At the r2SCAN+rVV10 level, RuO4 adsorbed on a full inhibitor layer of butyltrihydroxysilane (bound by Si(nBu)(OH)3 → SiC4H11O3* + ½ H2; 5.1 per nm²) on clean (0001) surface of ruthenium (1.57 nm² periodic slab model) (remark: the adsorbed precursor is ionized, so this holds only at about one per cell) shows a minimum Ru(molecule)–H(inhibitor) distance of 2.93 angstrom, an elevation of the precursor's Ru above the highest non-hydrogen atom of the undisturbed layer of 0.0 angstrom and a net QTAIM (Bader) charge of the adsorbed species of -0.53 e.
According to r2SCAN+rVV10, (2,4-dimethylpentadienyl)(ethylcyclopentadienyl)ruthenium adsorbed on a full inhibitor layer of acetic acid (bound by AcOH → C2H3O2* + ½ H2; 6.7 per nm²), less one molecule per cell, on bare Cu(111) (1.48 nm² cell) has a minimum Ru(molecule)–H(inhibitor) distance of 3.12 angstrom, an elevation of the precursor's Ru above the highest non-hydrogen atom of the undisturbed layer of 2.6 angstrom and a net QTAIM (Bader) charge of the adsorbed species of 0.01 e.
At the r2SCAN+rVV10 level, bis(ethylcyclopentadienyl)ruthenium adsorbed on a full inhibitor layer of butanethiol (bound by BuSH + NH2* → C4H9S* + NH3; 3.4 per nm²), less one molecule per cell, on silicon (100)-(2×1) surface in which every dimer carries one NH₂ group and one hydrogen atom (NH₂ always on the same side of the row) (1.18 nm² periodic slab model) (remark: crowded by its periodic images) shows a minimum Ru(molecule)–H(inhibitor) distance of 3.13 angstrom and an elevation of the precursor's Ru above the highest non-hydrogen atom of the undisturbed layer of -0.4 angstrom.
At the r2SCAN+rVV10 level, bis(ethylcyclopentadienyl)ruthenium adsorbed on a full inhibitor layer of (dimethylamino)trimethylsilane (bound by SiMe3(NMe2) + H* → SiC3H9* + C2H7N; 2.3 per nm²) on hydroxylated rutile SnO2(110), with 4.7 terminal OH and 4.7 bridging OH per nm² (1.29 nm² cell) (remark: sensitive to the slab's thickness) shows a minimum Ru(molecule)–H(inhibitor) distance of 3.19 angstrom, an elevation of the precursor's Ru above the highest non-hydrogen atom of the undisturbed layer of 3.3 angstrom and a net QTAIM (Bader) charge of the adsorbed species of 0.04 e.